First-principles data

Y3RuO7 in C2221 / DFT-r2SCAN / formation energy -3.05 eV atom⁻¹
hexagonal HoOsSc in P-62m / DFT-r2SCAN / formation energy -0.38 eV atom⁻¹
RhGeS in P21/c / DFT-r2SCAN / formation energy -0.57 eV atom⁻¹
β-lead(II) tellurite / DFT-r2SCAN / formation energy -1.22 eV atom⁻¹
Er11Ir4Tl9 in Cmmm / DFT-r2SCAN / formation energy -0.64 eV atom⁻¹
orthorhombic Bi3Sc4Te in Pmm2 / r2SCAN+rVV10 / formation energy -1.00 eV atom⁻¹
LiAlSi in F-43m / DFT-HSE06 / formation energy -0.25 eV atom⁻¹
orthorhombic ErNaO6Ti2 in Pmn2_1 / r2SCANh / formation energy -3.37 eV atom⁻¹
LiPdBi2 in P-3m1 / DFT-r2SCAN / formation energy -0.36 eV atom⁻¹
orthorhombic C5Lu4Ni2 in Pmm2 / DFT-r2SCAN / formation energy -0.49 eV atom⁻¹
cubic Na6OTe2 in Fm-3m / DFT-r2SCAN / formation energy -1.14 eV atom⁻¹
BeSiP2 in I-42d / DFT-HSE06 / formation energy -0.46 eV atom⁻¹
CaRuSi2 in P21/m / DFT-r2SCAN / formation energy -0.69 eV atom⁻¹
monoclinic As4CdGa4S in Cm / DFT-r2SCAN / formation energy -0.50 eV atom⁻¹
orthorhombic Ca3Ge4Zn4 in Immm / DFT-r2SCAN / formation energy -0.50 eV atom⁻¹
rhombohedral lunar caustic in R3c / rev-vdW-DF2 / formation energy -0.32 eV atom⁻¹; vs lab value: AgNO3 (Pbca): formation enthalpy -129.39 kJ/mol (298 K)